Calculated properties

r2SCAN run on rhombohedral CuInHfO4 in R3m finished: calculated density = 6.89 g/cm³, energy relative to competing phases = 336 meV per atom, cohesive energy = 5.49 eV atom⁻¹
r²SCAN with independent particles and HSE06's gap, at 589 nm run on orthorhombic Al3AsS3 in Pmm2, gap: HSE06, wavelength: 589, thickness: 500 finished: index of refraction at λ = 589 nm (if hν is below the direct bandgap) = 2.39, Δn at 589 nm (for hν < direct Eg) = 0.017
r²SCAN+rVV10 run on monoclinic ThTe2S in P21/m finished: formation energy from the elements = -1.41 eV atom⁻¹
r2SCAN run on orthorhombic K2BaMgAs2 in Pmc21 finished: calculated energy gap = 0.94 eV
r2SCAN run on monoclinic CsAlS2 in C2/c finished: magnetization M = 0.00 Bohr magnetons per atom
r2SCAN run on triclinic Li2NbSbO6 in P-1 finished: calculated density = 4.65 g/cm³, cohesive energy = 5.21 eV atom⁻¹
r2SCAN run on WC-type HfS finished: magnetization M = 0.00 Bohr magnetons per atom
HSE06 run on rhombohedral TlSmO2 in R-3m (remark: 4f levels left out) finished: calculated energy gap = 2.48 eV
r²SCAN+rVV10 run on hexagonal Na3Sb in P63/mmc finished: calculated density = 2.75 g/cm³, energy relative to competing phases = -84 meV per atom, cohesive energy = 2.11 eV atom⁻¹; vs observed: density = 2.68 g/cm³ (hexagonal, calculated from X-ray cell)
r²SCAN+D4 run on monoclinic Au(NH3)Br in P21/m finished: lowest zone-centre optical mode frequency = 22 1/cm, top of the phonon spectrum at Γ with the LO–TO correction applied = 3547 1/cm
r2SCAN run on monoclinic RbGeBrF3 in Cm finished: magnetization M = 0.00 Bohr magnetons per atom
r2SCAN run on tetragonal NaMnBi in P4/nmm finished: average electron effective mass = 1.09 mₑ
HSE06 run on tetragonal TlIF4 in I4/mcm finished: calculated Eg^dir = 4.55 eV, calculated density = 5.08 g/cm³, energy relative to competing phases = 17 meV per atom
r²SCAN with spin-orbit coupling run on monoclinic ordered Hg0.5Cd0.5O in C2/m finished: signed inversion gap at the r2SCAN level (positive if normal, negative if inverted) = 2.45 eV
r2SCAN run on hexagonal ZrMoC2 in P63/mmc finished: formation energy from the elements = -0.59 eV atom⁻¹
r²SCAN+rVV10 run on tetragonal AgZn2GaTe4 in I-4 finished: mean atomic volume = 29.1 Å³/atom